Crystal  Space group  Functional  Bulk modulus [GPa]
ScInN2  R3m  PET-MAD-S 1.6 (machine-learned potential)  135
orthorhombic W2AgPt  Pmm2  PET-OMAD-S (machine-learned potential)  260
tetragonal ordered Cd0.75Zn0.25S  P-4m2  DFT (PBEsol)  65
vacancy-ordered double perovskite Cs2SnCl6  Fm-3m  DFT (PBEsol)  11
tetragonal LiAgIn2Te4  I-4  DFT (LDA)  38
tetragonal Ge2C  I41/amd  PET-OMAD-S (machine-learned potential)  119
tetragonal HgZn2SSe2  I-4m2  PET-OMAD-S (machine-learned potential)  62
cubic WNb  Pm-3m  DFT (PBEsol)  252